Calculated properties

When Fe3PdNi12 (P4/mmm) is calculated with HISS (remark: doubtful: the cell isn't fully relaxed), the V/N is 11.8 Å3/atom.